crystal & symmetry & system & method & remark & ⁴⁷Ti quadrupolar coupling constant [MHz] & nuclear quadrupole coupling asymmetry η \\
\hline
rutile titania & P42/mnm & Al–F complex (Al_Ti–F_O), charge -1, spin 1/2, about C1 symmetry, nucleus: Ti with 6 O at 1.92 to 2.00 Å, 3.57 Å from the atom with the most spin, mean of 2 alike & DFT-HSE06 & not checked against measurements & -13.8 & 0.61 \\